According to DFT-r2SCAN, Ar_i migration in hafnium mononitride [Fm-3m, No. 225] (at the highest saddle point of the 3D migration path, Ar with 4 N and 6 Hf neighbors and host N off-site, while at the energy minimum Ar displaces one N and sits on its site) has an Ar LVM energy (lowest of 3 modes, fixed host) of 35 meV, an energy quantum of the second-highest of the three localised argon vibrations with the host held fixed of 37 meV and a highest vibrational mode energy ħω of Ar (host atoms fixed) of 42 meV.

At the DFT-r2SCAN level, Ar_i migration in titanium monocarbide [Fm-3m, No. 225] (at the rate-limiting saddle point for three-dimensional migration, Ar adjacent to 3 Ti and 4 C, host C shifted off the lattice sites, while at equilibrium Ar replaces one C and pushes it out) shows a lower local-mode energy ħω_⊥ of argon transverse to the path (frozen host) of 29 meV and a vibrational quantum of Ar for the higher of two modes orthogonal to the reaction coordinate (rigid host) of 69 meV.